First-principles data

RPBE ΔSCF on r2SCAN+rVV10 geometries run on bare Cu(111), Si atom (bonded to 2 H and 2 N, and to 2 Cu of the surface) of intact adsorbed SiH2(NEt2)2, coverage 0.67 per nm² (remark: not checked against measurements) finished: core-level Si 2p3/2 binding-energy shift (relative to Si bonded to 2 H and 2 N in gaseous SiH2(NEt2)2, after adding the adsorbate-free surface's work function) = -0.68 eV
rev-vdW-DF2 run on adsorbate-free Mo(110), band of the C-H stretch of CH2 bonded to two Mo and N (the lower in wavenumber of 2 such; one mode per cell) at the reacting site after the step NMe2* → MeN=CH2* + H* (earlier: NMe2 is adsorbed alone), lateral cell size 1.1 nm² (remark: the product may have lower forms) finished: average length of the bonds undergoing the stretching vibration = 1.164 angstrom
HSE06 on r2SCAN geometries run on a-InGaZnO₄ at a low density of 5.24 g/cm³, O atom (bonded to 2 In and 1 Ga; 2.89 Å from the defect) at an O vacancy (charge +2; the missing O was bonded to 1 In and 2 Ga; nearest metals Ga at 2.0 Å, In at 2.6 Å, Zn at 2.8 Å, Ga at 2.8 Å and Ga at 3.2 Å) (remark: such values missed their lab check; a learned potential made the glass; includes a lasting rearrangement of the glass) finished: ¹⁷O quadrupole coupling C_Q (eQV_zz/h) = 5.34 MHz
LAK on r2SCAN geometries run on amorphous GaZnO_x (Ga/Zn = 1/5), O atom (bonded to 4 Zn; 3.15 Å from the defect) at an O vacancy (charge 0; the missing O was bonded to 5 Zn; nearest metals Zn at 1.9 Å, Zn at 2.0 Å, Zn at 2.1 Å, Zn at 2.4 Å and Zn at 2.6 Å) (remark: such values missed their lab check; a learned potential made the glass) finished: ¹⁷O quadrupole coupling C_Q (eQV_zz/h) = -1.07 MHz
DFT (r2SCAN) run on InP, Oᵢ defect, charge 0, C1 but nearly Cs symmetry, atom: the defect's O, with 1 P and 1 In as neighbours (remark: the defect has a further local mode, which wasn't calculated) finished: maximum eigenvalue of the atom's 3×3 on-site Hessian block (all other atoms frozen) = 41.2 eV/Å², second-largest eigenvalue of the single-atom Hessian (all other atoms frozen) = 4.48 eV/Å², on-site force constant along the softest direction (all other atoms fixed) = 0.81 eV/Å²
DFT (r2SCAN) run on GaAl₃P₄ in P4̄3m, #215, Cr(Ga) defect, alloy with an ordered atomic arrangement finished: on-site magnetic moment of Cr in the -1 charge state, integrated over the PAW sphere = 3.18 Bohr magnetons, on-site magnetic moment of Cr in the -2 charge state, integrated over the PAW sphere = 3.48 Bohr magnetons
r2SCAN with half a core hole run on amorphous In2O3, mean spectrum of 56 random O atoms, defect-free, 1 eV broadening, energy scale calibrated to ZnO's measured peak (remark: not checked against measurements; a learned potential made the glass) finished: O K-edge XAS peak cross-section (1st of 2 peaks) = 1.09 Mb, O K-edge XANES peak height (absolute cross section, 2nd of 2 peaks) = 0.85 Mb
HSE06 ΔSCF on r2SCAN geometries run on amorphous 4:1:1 indium-gallium-zinc oxide, O atom (of a hydroxyl; neighbours Zn at 1.98 Å (which has 4 O), In at 2.17 Å (6 O); H at 0.968 Å; 0.97 Å from the defect) at interstitial H (charge -1; as a hydroxyl; nearest metals Zn at 2.4 Å, In at 2.7 Å, In at 3.1 Å, Ga at 3.1 Å and Ga at 3.2 Å) (remark: a learned potential made the glass; it may ionize in a larger cell; metals trap two of the electrons, and in HSE06 such forms are almost never as stable as charge +1; includes a lasting rearrangement of the glass; without the cell's charged background, about 0.2 eV higher per unit of positive charge) finished: O 1s binding energy relative to the average for oxygen in the defect-free film = 0.91 eV
DFT (r2SCAN) run on Pd2Al3 in P-3m1, free-standing 1.03 nm thick (0001) film, 10 atomic layers, both faces Al-terminated and cut 1.02 Å above the next Pd layer, 300 K, current along [11-20], by projection on atomic spheres finished: relative contribution of atomic layer 1 from the top (aluminum) to the ballistic conductance = 4.0 %, relative contribution of atomic layer 2 from the top (palladium) to the ballistic conductance = 18.6 %, relative contribution of atomic layer 3 from the top (aluminum) to the ballistic conductance = 4.1 %, relative contribution of atomic layer 4 from the top (palladium) to the ballistic conductance = 19.9 %, relative contribution of atomic layer 5 from the top (aluminum) to the ballistic conductance = 3.5 %
hybrid DFT (HSE06) run on amorphous GaZnO_x (Ga/Zn = 1/1), O vacancy (charge +1; the missing O was bonded to 1 Ga and 2 Zn; nearest metals Zn at 1.6 Å, Zn at 2.0 Å, Ga at 2.8 Å, Ga at 3.2 Å and Ga at 3.4 Å) (remark: not checked against measurements; a learned potential made the glass) finished: relative energy referenced to the average of the two adjacent charge states (if positive, not stable at any Fermi level) = 1.18 eV
rev-vdW-DF2 run on 6-layer stack of BN in Ab Bc Ab Bc Ca Ab stacking, sites labeled bottom to top, uppercase for anions and lowercase for cations (remark: not checked against measurements) finished: a (constrained to the monolayer lattice constant aML) = 2.509 angstrom, electrostatic potential offset between vacuum plateaus (top minus bottom) = 416.7 mV, vertical electric polarisation P_2D (upwards taken as positive) = 3.69 pC/m
DFT (r2SCAN) run on Mg on Ga's site with added H near the interface of Al2O3 on GaN(0001), d = 3.5 Å into GaN, interface 1: Ga-polar GaN(0001)/Al₂O₃ (remark: one site in one model; its depth differs with its charge; not checked against measurements) finished: reaction energy ΔE of passivation by atom exchange with H₂ molecules, for a Fermi level in the middle of the GaN band gap (ΔE < 0 if exothermic) = -0.35 eV
r2SCAN+rVV10 run on otherwise hydrogen-covered germanium (110) face, band of the wag of H bonded to B and Ge (mixed with the rock of BH2 bonded to two Ge; twist of BH2 bonded to two Ge; one mode per cell) at the reacting site after the step B2H6(g) → BH3* + BH3(g) (at two bonded surface atoms (bare Ge and bare Ge)), lateral cell size 1.4 nm² (remark: not checked against measurements; the product may have lower forms) finished: infrared intensity I⊥ (per cell, field perpendicular to the surface plane) = 0.0 km/mol
rev-vdW-DF2 run on the reaction CH3C(CH2)(CH3)NH2* + O* → CH3C(CH)(CH3)NH2* + OH* on W(110) (remark: not checked against measurements) finished: surface reaction energy ΔE, each adsorbate in its own cell = 0.55 eV
optB88-vdW//rev-vdW-DF2 run on reaction Si2H6* → 2 SiH3* on Si-terminated CoSi2(111) precovered with 0.7 iPr-dad per nm², 1.49 nm² cell, iPr-dad: 1,4-diisopropyl-1,4-diazabutadiene (remark: the same calculation in rev-vdW-DF2 missed its lab check on clean surfaces' barriers; the clean surface's cell may differ in width) finished: transition-state energy relative to that on the clean surface, both referenced to the gas phase = -0.11 eV
PBEsol on r2SCAN geometries run on ZrC in Fm3̄m, #225, magnesium diffusion via vacancies, substituting for Zr, as a complex with a vacant Zr site (remark: not checked against measurements) finished: Eb(solute–vacancy), with Eb > 0 for attraction = 2.66 eV
rev-vdW-DF2//r2SCAN+rVV10 run on clean hexagonal La₂O₃(0001) after uptake of 5.8 HF/nm², removal of one surface atom as H2O(g), lateral cell area of 1.20 nm² (remark: not checked against measurements; a rebuilt layer, which a real surface needn't reach; an upper bound) finished: E_removal (easiest site found, any ligands from the surface) = 2.23 eV
ωB97X-D3(BJ) run on transition state for the gas-phase ligand-exchange reaction Ni(CH₂CHCH₂)₂ + GeH₄ → NiH(CH₂CHCH₂) + GeH₃CH₂CHCH₂, singlet reaction channel finished: unsigned imaginary frequency νi = 165 1/cm, r(Ni–Ge) for the extra bond linking the two reactants = 2.44 angstrom, Mayer bond order (MBO) of the additional Ni–Ge bond linking the reactants = 0.39, r(C–H) for the extra bond linking the two reactants = 2.27 angstrom, Mayer bond order (MBO) of the additional C–H bond linking the reactants = 0.12, Hirshfeld charge of the first reactant fragment = 0.05 e
r2SCAN + T-matrix and Boltzmann transport run on AsIn, substitutional Br on the As site, q = +2, n_def = 1 × 10²⁰ cm⁻³, no scattering by free carriers (remark: this method missed its lab check on dopants that give free carriers; the host's gap nearly or wholly closes in this functional) finished: average inverse relaxation time for phonon-defect scattering at 0.5 THz (mass term only) = 0.00012 ns⁻¹, average inverse relaxation time for phonon-defect scattering at 1 THz (mass term only) = 0.0032 ns⁻¹, average inverse relaxation time for phonon-defect scattering at 1.5 THz (mass term only) = 0.049 ns⁻¹, average inverse relaxation time for phonon-defect scattering at 2 THz (mass term only) = 0.035 ns⁻¹
r2SCAN with HSE06 band edges run on InAl₃As₄ in P4̄3m, #215, Ptᵢ defect, alloy with an ordered atomic arrangement (remark: a lower state may be missing) finished: ZPL position for electron capture by a center of charge +1 = 1.69 eV, lattice relaxation energy for electron capture by the +1 charge state = 0.37 eV, mean phonon energy of the q → q − 1 electron-capture transition with q = +1 = 22 meV, lower limit of the Huang-Rhys parameter for electron capture at q = +1 = 16.7, classical nonradiative multiphonon (NMP) barrier for electron capture in charge state +1 = 1.15 eV, photoluminescence linewidth at 300 K for recombination of a conduction-band electron with the defect in charge state +1 = 0.34 eV
transition-state theory with Eckart tunneling on ωB97M-V//ωB97X-D3(BJ) run on bimolecular gas-phase insertion step SiHCl + HfF₄ → Hf(SiHClF)F₃ (remark: this method missed its lab check on rates; in ωB97M-V at 300 °C it's limited by collisions, so only an upper bound; overstated, as the saddle lies below the reactants; may be far slower at low pressure) finished: log10 of the ratio of reaction rate to collision rate at 100 °C in the high-pressure limit = 0.0, log10 of the ratio of reaction rate to collision rate at 200 °C in the high-pressure limit = 0.0, log10 of the ratio of reaction rate to collision rate at 300 °C in the high-pressure limit = 0.0, log10 of the ratio of reaction rate to collision rate at 400 °C in the high-pressure limit = -0.1
hybrid DFT (HSE06) run on 4H-SiC in P6₃mc, #186, Se(C) defect, 4H polytype, charge +1, spin 1/2, on the hexagonal site of C, about Cs symmetry, nucleus: C with 4 Si at 1.84 to 1.89 Å, 1.84 Å from the atom with the most spin, mean of 2 alike finished: A(¹³C) principal value (smallest in magnitude) = 18.8 MHz, ¹³C hyperfine principal value A2 (intermediate in magnitude) = 19.1 MHz, ¹³C hyperfine tensor eigenvalue with the largest absolute value = 24.5 MHz, core-polarization correction to the ¹³C Fermi-contact hyperfine coupling = -0.51 MHz
transition-state theory with Eckart tunneling on ωB97M-V//ωB97X-D3(BJ) run on gas-phase oxidative addition of H2O to Cu(acac) giving CuH(acac)(OH), acac: acetylacetonate (remark: this method missed its lab check on rates; in ωB97M-V at 300 °C it's limited by the product's own Gibbs energy, so only an upper bound; a species has a lower, rearranged form; may be far slower at low pressure) finished: log₁₀[k∞(100 °C)/(cm³ molec⁻¹ s⁻¹)] = -29.4, log₁₀[k∞(200 °C)/(cm³ molec⁻¹ s⁻¹)] = -26.0, log₁₀[k∞(300 °C)/(cm³ molec⁻¹ s⁻¹)] = -23.8, log₁₀[k∞(400 °C)/(cm³ molec⁻¹ s⁻¹)] = -22.2
LAK on r2SCAN geometries run on amorphous InGaO_x (In/Ga = 3/1), Ga atom (bonded to 5 O; 2.67 Å from the defect) at interstitial H (charge -1; as a hydroxyl; nearest metals In at 2.5 Å, Ga at 2.7 Å, In at 2.8 Å, In at 2.8 Å and In at 3.1 Å) (remark: such values missed their lab check; a learned potential made the glass; metals trap two of the electrons, and in HSE06 such forms are almost never as stable as charge +1) finished: ⁷¹Ga QCC (C_Q) = 22.9 MHz